Calculated properties

compound & space group & theory & remark & ε_∞ (isotropic average) & long-wavelength index of refraction (isotropic average) \\
\hline
SrCaAsI & Pmm2 & DFT-PBEsol & doubtful & 5.061 & 2.250 \\